* Pb4C3Ge (space group R3m, no. 160): LDA D(E) averaged from about 0.2 eV below to about 0.2 eV above EF 0.225 states/eV per atom
* Al2CuB6 (space group C2/m, no. 12): PW91 D(E) averaged from about 0.2 eV below to about 0.2 eV above EF 0.179 states/eV per atom
* Al2CoRu (space group P4/mmm, no. 123), strained +6.75% in shear between [110] and [001]: LDA D(E) averaged from about 0.2 eV below to about 0.2 eV above EF 0.574 states/eV per atom, average electron speed at the Fermi level 3.824 10⁵ m/s, strain energy Es 23.55 meV atom⁻¹, tangential stress 9.343 GPa
* NbTiSi2 (space group Pmmm, no. 47): LDA D(E) averaged from about 0.2 eV below to about 0.2 eV above EF 0.588 states/eV per atom, average electron speed at the Fermi level 4.616 10⁵ m/s
* Fe2Ni (space group Fm-3m, no. 225): GGA-PBE D(E) averaged from about 0.2 eV below to about 0.2 eV above EF 1.123 states/eV per atom, average electron speed at the Fermi level 2.577 10⁵ m/s, spin polarisation near the Fermi level -74.42 %, largest atomic spin magnetic moment 2.792 μB
* Ni2Ir3Ru (space group P3m1, no. 156): GGA-PBEsol D(E) averaged from about 0.2 eV below to about 0.2 eV above EF 1.285 states/eV per atom
* AgNi2Co2 (space group R-3m, no. 166): r²SCAN D(E) averaged from about 0.2 eV below to about 0.2 eV above EF 1.000 states/eV per atom, spin polarisation near the Fermi level -73.55 %, largest atomic spin magnetic moment 2.005 μB
* HfTi3N4 (space group Cmmm), +0.75% shear strain between [100] and [010]: GGA-PBEsol D(E) averaged from about 0.2 eV below to about 0.2 eV above EF 0.400 states/eV per atom, strain energy Es 0.277 meV atom⁻¹, tangential stress 1.179 GPa
* Pb5C3Ge2 (space group P3m1, no. 156): RPBE D(E) averaged from about 0.2 eV below to about 0.2 eV above EF 0.247 states/eV per atom
* HfZrTiN3 (space group Imm2): GGA-PBEsol D(E) averaged from about 0.2 eV below to about 0.2 eV above EF 0.374 states/eV per atom
* Pd4LaSrAs4 (space group C2/m, no. 12): GGA-PBEsol D(E) averaged from about 0.2 eV below to about 0.2 eV above EF 0.380 states/eV per atom
* ZrTiN2 (space group P4/mmm), -2.4% biaxial strain in the (001) plane, other dimensions held: GGA-PBEsol D(E) averaged from about 0.2 eV below to about 0.2 eV above EF 0.382 states/eV per atom, average electron speed at the Fermi level 7.746 10⁵ m/s, strain energy Es 30.66 meV atom⁻¹, average in-plane stress (tensile positive) -20.13 GPa
* Pd4MnMgLi2 (space group R-3m, no. 166), -3.6% equibiaxial strain in (0001): GGA-PBEsol D(E) averaged from about 0.2 eV below to about 0.2 eV above EF 0.248 states/eV per atom, spin polarisation near the Fermi level -3.01 %, largest atomic spin magnetic moment 3.757 μB, strain energy Es 27.07 meV atom⁻¹, average in-plane stress (tensile positive) -8.721 GPa
* Mn2Co3Fe5 (space group P4/mmm, no. 123): LDA (remark: doubtful) D(E) averaged from about 0.2 eV below to about 0.2 eV above EF 1.392 states/eV per atom, spin polarisation near the Fermi level -12.21 %
* MnLaSi2 (space group Cmcm, no. 63), -1% equibiaxial strain in (100): SCAN D(E) averaged from about 0.2 eV below to about 0.2 eV above EF 0.285 states/eV per atom, spin polarisation near the Fermi level -12.78 %, largest atomic spin magnetic moment 2.206 μB; vs lab value: unstrained MnLaSi2 (TbFeSi2 type, Cmcm): ordered moment = 2.07 μB (for Mn, neutron diffraction)
* SnPbMg2Li4 (space group R-3m, no. 166), -1.5% uniaxial deformation along [0001]: GGA-PBE D(E) averaged from about 0.2 eV below to about 0.2 eV above EF 0.226 states/eV per atom, strain energy Es 1.485 meV atom⁻¹, stress along the uniaxial loading direction (positive for tension) -1.489 GPa
* WNbS2Te2, free-standing 2D crystal, biaxially strained in plane by +1%: GGA-PBEsol D(E) averaged from about 0.2 eV below to about 0.2 eV above EF 0.716 states/eV per atom
* NiTiHf2Si4 (space group Pm, no. 6): optB88-vdW D(E) averaged from about 0.2 eV below to about 0.2 eV above EF 0.567 states/eV per atom
* ordered LuSi0.5Ge0.5 (space group Pmn2_1, no. 31), at the lattice parameters of Ce2SiGe: GGA-PBE D(E) averaged from about 0.2 eV below to about 0.2 eV above EF 0.442 states/eV per atom
* cubic perovskite BiFeO3: r²SCAN D(E) averaged from about 0.2 eV below to about 0.2 eV above EF 0.402 states/eV per atom, spin polarisation near the Fermi level -43.31 %, largest atomic spin magnetic moment 3.359 μB; vs lab value: BiFeO3 (R3c): ordered moment = 3.75 μB (for Fe)
* SiIn (space group Fm-3m, no. 225): PBE+D3(BJ) D(E) averaged from about 0.2 eV below to about 0.2 eV above EF 0.476 states/eV per atom, average electron speed at the Fermi level 12.40 10⁵ m/s
* InAlCO (space group P3m1): WC (remark: doubtful: the average over energy may be far from the value at the Fermi level itself, and can even change the other way) D(E) averaged from about 0.2 eV below to about 0.2 eV above EF 0.140 states/eV per atom
* β-niobium subnitride, +2.4% biaxial strain in (0001), no Poisson relaxation: r²SCAN+D3(BJ)-ATM D(E) averaged from about 0.2 eV below to about 0.2 eV above EF 0.386 states/eV per atom
* MoCrN2 (space group P-3m1, no. 164): LDA (remark: doubtful) D(E) averaged from about 0.2 eV below to about 0.2 eV above EF 0.679 states/eV per atom, average electron speed at the Fermi level 4.348 10⁵ m/s